* B2 W0.5Mo0.5: PET-OMat-S (machine-learned potential) energy per atom referenced to the P21/m structure -5.54 meV/atom
* TiNi (space group I4/mmm): PET-OMat-S (machine-learned potential) energy per atom referenced to the P21/m structure 27.95 meV/atom
* β-YPS: RPBE (remark: doubtful: it includes the strain energy of another functional's geometry) energy per atom referenced to the P21/m structure -12.59 meV/atom
* hexagonal molybdenum(IV) telluride: rev-vdW-DF2 energy per atom referenced to the P21/m structure -13.94 meV/atom
* molybdic anhydride (space group Cmcm): PET-OMat-S (machine-learned potential) (remark: doubtful: it includes the strain energy of another functional's geometry) energy per atom referenced to the P21/m structure 4.69 meV/atom
* WNb (space group Cmmm): PBEsol (remark: doubtful: it includes the strain energy of another functional's geometry) energy per atom referenced to the P21/m structure 0.53 meV/atom